Calculated properties

BN, 2D form by non-SCC DFTB+LJ (tight binding) => minimum optical phonon frequency ω_min at the Γ point (imaginary modes negative) 707.6 cm^-1
Fe2GaP (P21), +3% biaxial strain in the (001) plane by PBEsol => cell volume per atom 11.8 A^3/atom